cubic VMn₂Ge in Fm3̄m / r2SCAN / interband ε_2 at 3 eV: 21 / interband ε_2 at 5 eV: 11
La4AuO7 in C2/m / r2SCAN / interband ε_2 at 3 eV: 0.49 / interband ε_2 at 5 eV: 1.9
ZrRhAu2 in I4/mmm / r2SCAN / interband ε_2 at 0.5 eV: 5.5 / interband ε_2 at 0.75 eV: 5.7 / interband ε_2 at 1 eV: 8.3 / interband ε_2 at 1.25 eV: 10 / interband ε_2 at 1.5 eV: 12 / interband ε_2 at 2 eV: 26
TiCo4Ge6 in I-42m / r2SCAN / interband ε_2 at 3 eV: 18 / interband ε_2 at 5 eV: 15
cubic Fe₂La₂O₇ in Fd3̄m / r²SCAN+U / interband ε_2 at 3 eV: 5.8 / interband ε_2 at 5 eV: 2.2
tetragonal In₅LaCa₄ in P4/mmm / r2SCAN / interband ε_2 at 0.5 eV: 44 / interband ε_2 at 0.75 eV: 21 / interband ε_2 at 1 eV: 22 / interband ε_2 at 1.25 eV: 22 / interband ε_2 at 1.5 eV: 25 / interband ε_2 at 2 eV: 16
rhombohedral Al₂Zn₁₅Y₂ in R3̄m / r2SCAN / interband ε_2 at 0.5 eV: 52 / interband ε_2 at 0.75 eV: 43 / interband ε_2 at 1 eV: 42 / interband ε_2 at 1.25 eV: 38 / interband ε_2 at 1.5 eV: 39 / interband ε_2 at 2 eV: 40
Ti3MoPd in Cmcm / r2SCAN / interband ε_2 at 0.5 eV: 85 / interband ε_2 at 0.75 eV: 76 / interband ε_2 at 1 eV: 55 / interband ε_2 at 1.25 eV: 47 / interband ε_2 at 1.5 eV: 41 / interband ε_2 at 2 eV: 34
YPt2Al5 in Immm / r2SCAN / interband ε_2 at 0.5 eV: 26 / interband ε_2 at 0.75 eV: 26 / interband ε_2 at 1 eV: 25 / interband ε_2 at 1.25 eV: 29 / interband ε_2 at 1.5 eV: 31 / interband ε_2 at 2 eV: 25
orthorhombic IrScY in Pnma / r2SCAN / interband ε_2 at 3 eV: 14 / interband ε_2 at 5 eV: 9.2
Ba6Bi2NF in Fm-3m / r²SCAN+rVV10 / interband ε_2 at 3 eV: 11 / interband ε_2 at 5 eV: 3.6
tetragonal GaPt₅Mg in P4/mmm / r2SCAN / interband ε_2 at 3 eV: 14 / interband ε_2 at 5 eV: 5.7
tetragonal CuPt₄La₂As₃ in P4̄m2 / r2SCAN / interband ε_2 at 3 eV: 13 / interband ε_2 at 5 eV: 8.2
tetragonal MgCu₂AsSe₄ in I4̄2m / r2SCAN / interband ε_2 at 3 eV: 8.0 / interband ε_2 at 5 eV: 6.7
tetragonal SnVTa in I4mm / r2SCAN / interband ε_2 at 3 eV: 19 / interband ε_2 at 5 eV: 10
monoclinic TaSb₂ in C2/m / r2SCAN / interband ε_2 at 3 eV: 22 / interband ε_2 at 5 eV: 16
trigonal InBi₂Ba₃O₉ in P3̄m1 / r2SCAN / interband ε_2 at 3 eV: 1.3 / interband ε_2 at 5 eV: 1.4
tetragonal Al₂Pt₃Nb in P4/mmm / r2SCAN / interband ε_2 at 3 eV: 15 / interband ε_2 at 5 eV: 8.1
La2MgZn4Al3 in P-4m2 / r2SCAN / interband ε_2 at 3 eV: 14 / interband ε_2 at 5 eV: 7.6
monoclinic HfYLa₂P₄ in P2/m / r2SCAN / interband ε_2 at 0.5 eV: 2.8 / interband ε_2 at 0.75 eV: 0.89 / interband ε_2 at 1 eV: 0.45 / interband ε_2 at 1.25 eV: 1.8 / interband ε_2 at 1.5 eV: 6.3 / interband ε_2 at 2 eV: 8.4
tetragonal Rh₃Zr₂Y in P4/mmm / r2SCAN / interband ε_2 at 0.5 eV: 50 / interband ε_2 at 0.75 eV: 31 / interband ε_2 at 1 eV: 25 / interband ε_2 at 1.25 eV: 20 / interband ε_2 at 1.5 eV: 18 / interband ε_2 at 2 eV: 12
orthorhombic Ag₂Mg₃Sc₃ in Pmmm / r2SCAN / interband ε_2 at 0.5 eV: 77 / interband ε_2 at 0.75 eV: 37 / interband ε_2 at 1 eV: 26 / interband ε_2 at 1.25 eV: 18 / interband ε_2 at 1.5 eV: 17 / interband ε_2 at 2 eV: 12
orthorhombic W₂NbB₄ in Immm / r2SCAN / interband ε_2 at 3 eV: 11 / interband ε_2 at 5 eV: 11
Y5SeS4 in C2/m / r2SCAN / interband ε_2 at 0.5 eV: 64 / interband ε_2 at 0.75 eV: 20 / interband ε_2 at 1 eV: 8.5 / interband ε_2 at 1.25 eV: 4.9 / interband ε_2 at 1.5 eV: 3.1 / interband ε_2 at 2 eV: 1.9
orthorhombic Au₅Pt in Cmmm / r2SCAN / interband ε_2 at 0.5 eV: 20 / interband ε_2 at 0.75 eV: 9.5 / interband ε_2 at 1 eV: 12 / interband ε_2 at 1.25 eV: 14 / interband ε_2 at 1.5 eV: 13 / interband ε_2 at 2 eV: 13
tetragonal InZnMg₅ in P4/mmm / r2SCAN / interband ε_2 at 0.5 eV: 95 / interband ε_2 at 0.75 eV: 39 / interband ε_2 at 1 eV: 22 / interband ε_2 at 1.25 eV: 30 / interband ε_2 at 1.5 eV: 41 / interband ε_2 at 2 eV: 17
orthorhombic Ga₉Pd₂Ba₃ in Immm / r2SCAN / interband ε_2 at 3 eV: 11 / interband ε_2 at 5 eV: 6.2
MgRh6Si4 in P-6m2 / r2SCAN / interband ε_2 at 3 eV: 12 / interband ε_2 at 5 eV: 10
monoclinic Bi₂Mg₂Ba₃Sb₂ in C2/m / r²SCAN+rVV10 / interband ε_2 at 3 eV: 16 / interband ε_2 at 5 eV: 7.3
monoclinic BiGaPt₂ in P2₁/m / r2SCAN / interband ε_2 at 0.5 eV: 75 / interband ε_2 at 0.75 eV: 48 / interband ε_2 at 1 eV: 40 / interband ε_2 at 1.25 eV: 39 / interband ε_2 at 1.5 eV: 32 / interband ε_2 at 2 eV: 17
orthorhombic Ga₈Cu₃Ba₃ in Immm / r2SCAN / interband ε_2 at 3 eV: 14 / interband ε_2 at 5 eV: 6.1
orthorhombic Zn₅MgCa₂ in Cmcm / r2SCAN / interband ε_2 at 0.5 eV: 125 / interband ε_2 at 0.75 eV: 71 / interband ε_2 at 1 eV: 43 / interband ε_2 at 1.25 eV: 28 / interband ε_2 at 1.5 eV: 19 / interband ε_2 at 2 eV: 10